Simulation summary

scalar-relativistic Hartree-Fock run on isolated system of one neutral phosphorus atom and one neutral calcium atom, lowest electronic state found, relative to the separated-atom limit (remark: not checked against measurements) finished: interaction potential at an internuclear distance of 1 Å = 86.19 eV, interaction potential at an internuclear distance of 1.1 Å = 56.21 eV, interaction potential at an internuclear distance of 1.2 Å = 37.43 eV, interaction potential at an internuclear distance of 1.3 Å = 25.66 eV, interaction potential at an internuclear distance of 1.4 Å = 18.16 eV, interaction potential at an internuclear distance of 1.5 Å = 13.23 eV